Computed values

Compound, Symmetry, Case, Functional, Remark, Result
Cu2HgSnS2Te2, "Fmm2, no. 42", "silver substitutional on mercury (Ag_Hg), 1 in 4", r2SCAN-L, -, N(E) within ~0.4 eV of E_F 0.309 states/eV per atom
V3W3N4, "P4mm, no. 99", "neutral nitrogen vacancy (Vac_N) (site 3 of 4), 40-atom cell", r2SCAN+SOC, -, N(E) within ~0.4 eV of E_F 0.490 states/eV per atom
TaNi2, "Fmmm, no. 69", -, PBEsol, -, N(E) within ~0.4 eV of E_F 0.483 states/eV per atom
Mg3Rh3Bi, "R-3m, no. 166", -, HSE06, -, N(E) within ~0.4 eV of E_F 0.360 states/eV per atom
HfTaS2Se2, "Cm, no. 8", -, rVV10, -, N(E) within ~0.4 eV of E_F 0.353 states/eV per atom
Ti4TaAl5, "P2/m, no. 10", "neutral titanium antisite on the aluminum site (Ti_Al) (site 1 of 3), 30-atom cell", r²SCAN, -, N(E) within ~0.4 eV of E_F 0.776 states/eV per atom
Ca2NiAgC, "P4/mmm, no. 123", "nitrogen substitutional on carbon (N_C), 1 in 6", optPBE-vdW, -, N(E) within ~0.4 eV of E_F 0.422 states/eV per atom
CrPd2Ag, P4/mmm, -, PBEsol, -, N(E) within ~0.4 eV of E_F 0.856 states/eV per atom; spin polarisation of the electronic states near the Fermi level 73.66 %; G_VRH 70.49 GPa; E_VRH 184.7 GPa; single-crystal elastic constant C11 225.8 GPa; single-crystal elastic constant C12 114.0 GPa
Y4CoCu3, Pmm2, "Ni substituting for Co, 1 in 4", PBEsol, -, N(E) within ~0.4 eV of E_F 0.805 states/eV per atom
TaSn2S3TeSe2, Cm, -, rev-vdW-DF2, "doubtful: the average over energy may be far from the value at the Fermi level itself, and can even change the other way", N(E) within ~0.4 eV of E_F 0.380 states/eV per atom
NbW3Se6Te2, "P3m1, no. 156", -, rev-vdW-DF2, -, N(E) within ~0.4 eV of E_F 0.260 states/eV per atom
Sc6RuP2, "P31m, no. 157", -, mBEEF, -, N(E) within ~0.4 eV of E_F 0.989 states/eV per atom